DFT results

r2SCAN+rVV10 run on tetragonal LaBiSe (space group P4/nmm) finished: density = 8.06 g/cm³, energy above competing phases = -72 meV/atom, cohesive energy = 4.82 eV/atom, states at Fermi level = 0.06 per eV per atom
r2SCAN run on monoclinic AlSi23C23N (space group Pm) finished: density = 3.22 g/cm³, energy above competing phases = 27 meV/atom, cohesive energy = 6.38 eV/atom
r2SCAN+rVV10 run on Li3GeTeSe2 (space group P21/c) finished: density = 4.03 g/cm³, cohesive energy = 3.33 eV/atom
r2SCAN+rVV10 run on tetragonal CsNaZnGeP4 (space group I-4) finished: density = 3.34 g/cm³, energy above competing phases = 85 meV/atom, cohesive energy = 3.10 eV/atom
r2SCANh run on triclinic Ag23PbZnO4(PO4)7 (space group P1) finished: density = 6.55 g/cm³
r2SCAN0 run on Sr6MgPt7F42 (space group R-3) finished: density = 5.19 g/cm³, energy above competing phases = 30 meV/atom
r2SCAN run on rhombohedral KZr10O2N9 (space group R-3m) finished: density = 6.73 g/cm³, energy above competing phases = 29 meV/atom, cohesive energy = 6.91 eV/atom, states at Fermi level = 0.30 per eV per atom
r2SCAN run on cubic Sc4Pt7As6 (space group Im-3m) finished: density = 11.39 g/cm³, energy above competing phases = 278 meV/atom, cohesive energy = 5.08 eV/atom, states at Fermi level = 0.82 per eV per atom
r2SCAN+rVV10 run on orthorhombic Pb9Bi8Te9 (space group Amm2), non-spin-polarized finished: density = 8.67 g/cm³, cohesive energy = 3.04 eV/atom
r2SCAN+rVV10 run on Sn2O2I (space group I4/mmm) finished: density = 6.74 g/cm³, energy above competing phases = 158 meV/atom, cohesive energy = 3.99 eV/atom, states at Fermi level = 0.35 per eV per atom
r2SCAN run on hexagonal NaCuTe (space group P6_3/mmc) finished: density = 4.96 g/cm³, energy above competing phases = 18 meV/atom, cohesive energy = 3.01 eV/atom
r2SCAN+U run on rhombohedral ZnNiPt3O8 (space group R-3m) finished: density = 8.77 g/cm³, energy above competing phases = 72 meV/atom
r2SCANh run on triclinic Sr16Ca7AlW7SbO48 (space group P1) finished: density = 5.97 g/cm³, energy above competing phases = 15 meV/atom
r2SCAN+U run on rhombohedral Mg2HfTiO6 (space group R-3) finished: density = 5.67 g/cm³, energy above competing phases = 42 meV/atom
r2SCAN run on trigonal SrHfTeO6 (space group P312) finished: density = 6.14 g/cm³, energy above competing phases = 14 meV/atom, cohesive energy = 5.63 eV/atom
r2SCAN+D4 run on trigonal Sc6TaTe7I7 (space group P-3) finished: density = 5.28 g/cm³, energy above competing phases = 100 meV/atom
r2SCAN+rVV10 run on NaGe3P3 (space group P4/m) finished: density = 3.08 g/cm³, cohesive energy = 3.55 eV/atom
r2SCAN run on rhombohedral HfO2 (space group R-3) finished: density = 9.42 g/cm³, energy above competing phases = 144 meV/atom, cohesive energy = 7.71 eV/atom [observed: HfO2 (phase not stated): density 10.108 g/cm³ (X-ray diffraction), cohesive energy 7.815 eV per atom (heats of formation)]
r2SCAN run on monoclinic Ag2MgSiSe3S (space group Cm) finished: density = 4.61 g/cm³, energy above competing phases = 53 meV/atom, cohesive energy = 3.47 eV/atom
r2SCAN run on Nb3Be2 (space group P4/mbm) finished: density = 6.92 g/cm³, energy above competing phases = -13 meV/atom, cohesive energy = 5.53 eV/atom, states at Fermi level = 0.85 per eV per atom
r2SCAN+rVV10 run on Sb3AsS4Br3Cl (space group P1) finished: density = 4.43 g/cm³, energy above competing phases = 13 meV/atom, cohesive energy = 2.94 eV/atom
r2SCAN run on Mn2Ge (space group P63/mmc) finished: density = 7.01 g/cm³, energy above competing phases = 29 meV/atom, cohesive energy = 3.60 eV/atom, states at Fermi level = 0.41 per eV per atom
r2SCAN run on trigonal Al6C5 (space group P-3m1) finished: density = 2.99 g/cm³, energy above competing phases = 191 meV/atom, cohesive energy = 5.44 eV/atom
r2SCAN+U run on 2H-CuCrO2 finished: density = 5.60 g/cm³
r2SCAN run on hexagonal Lu2Tc3In (space group P6_3/mmc) finished: density = 11.17 g/cm³, energy above competing phases = 47 meV/atom, cohesive energy = 5.26 eV/atom, states at Fermi level = 0.54 per eV per atom
r2SCAN+rVV10 run on CdS (space group C2/m) finished: density = 4.64 g/cm³, cohesive energy = 2.94 eV/atom [observed: CdS (P63mc): cohesive energy 131.6 kcal/mol; CdS (greenockite, hexagonal, P63mc): density 4.82 g/cm³]
r2SCAN+D4 run on tetragonal LiOH (space group P4/nmm) finished: density = 1.54 g/cm³, energy above competing phases = 5 meV/atom [observed: density 1.46 g/cm³]
r2SCAN run on CaYAl (space group P63/mmc) finished: density = 3.14 g/cm³, energy above competing phases = 35 meV/atom, cohesive energy = 3.55 eV/atom, states at Fermi level = 0.21 per eV per atom
r2SCAN run on monoclinic Zn4TiW3O12 (space group Cm) finished: density = 7.93 g/cm³, energy above competing phases = 22 meV/atom, cohesive energy = 5.53 eV/atom
r2SCAN run on orthorhombic ScTa2C3 (space group Immm) finished: density = 10.77 g/cm³, energy above competing phases = -6 meV/atom, cohesive energy = 7.96 eV/atom, states at Fermi level = 0.23 per eV per atom
PBEsol run on monoclinic CsRbSc6Hf4N12 (space group P2/m) finished: density = 7.41 g/cm³, energy above competing phases = 39 meV/atom
r2SCAN run on V2ZnN (space group P63/mmc) finished: density = 6.48 g/cm³, energy above competing phases = 63 meV/atom, cohesive energy = 4.65 eV/atom, states at Fermi level = 0.45 per eV per atom